Simulation summary

rhombohedral HfNF (space group No. 166)
functional: HSE06 hybrid DFT
average volume per atom: 15.0 Å³ per atom

Co10GaB3 (space group Fm-3m), dilute Cu solute
functional: r2SCAN meta-GGA
ΔH_sol(Cu): 0.38 eV
solution enthalpy ΔH_sol of Cu at the solid solubility limit: 0.38 eV
Cu-induced volume change per dopant atom: 1.1 Å³
excess of the dissolution enthalpy at saturation over its element-referenced value: 0.00 eV

tetragonal LaEu₄O₅ (space group No. 139)
functional: r2SCAN meta-GGA
remark: the magnetic order is undecided
net magnetic moment μ: 0.00 μB per atom

monoclinic Ti₃SnO₈ (space group No. 10)
functional: DD-r2SCANH with spin-orbit coupling
theoretical electronic band gap: 3.72 eV